| crystal | space group | theory | result | experimental value |
|---|---|---|---|---|
| Ba2 Hf1 O6 Pd1 | Fm-3m, no. 225 | PET-OMat-S+D3(BJ) (machine-learned potential) | polycrystalline longitudinal elastic wave velocity v_l 5.994 km s⁻¹; aggregate shear-wave velocity V_S 3.486 km s⁻¹; Debye temperature from elastic constants 480.9 K | - |
| La2Fe2MnRhSi4 | C222 | PBEsol | average DOS within approximately ±0.4 eV of the Fermi level 0.736 states/eV per atom; spin polarisation of the electronic states near the Fermi level -10.97 %; Γ-point frequency of the computational cell's topmost phonon branch 425.9 1/cm; largest atomic spin magnetic moment 0.751 Bohr magnetons; formation energy referenced to the I-4m2 phases of LaFeRhSi2 and LaFeMnSi2 1.534 meV/atom | - |
| c-BN | - | AFQMC | atomization energy per atom 6.780 eV atom⁻¹ | cohesive energy = 309 kcal/mol, or 6.7 eV per atom (cubic, four-coordinate structure) |
| LaAg4In | Cmmm | PET-OMAD-S (machine-learned potential) | G_H 27.18 GPa; Young's modulus E in the Hill approximation 73.29 GPa; isotropic Poisson ratio (VRH) 0.348; polycrystalline longitudinal elastic wave velocity v_l 3.615 km s⁻¹; aggregate shear-wave velocity V_S 1.745 km s⁻¹; Debye temperature from elastic constants 210.9 K | - |